{"compound": "InAuO2", "space_group": "R-3m", "system": "neutral vacancy on the O sublattice, 28-atom cell", "method": "r²SCAN", "density of states within about 0.4 eV of the Fermi energy [states/eV per atom]": 0.006}
{"compound": "Zr2CN", "space_group": "R-3m", "system": "substitutional B impurity at the C site, 25% B", "method": "PBEsol", "density of states within about 0.4 eV of the Fermi energy [states/eV per atom]": 0.260}